formula  space group  method  remark  enthalpy of mixing ΔH_mix from the P63/mmc end members In2Sb and Ga2Sb [meV atom⁻¹]
InGaSb  P63/mmc  TM  doubtful: the cell and its end members may not have kept one structure  3.111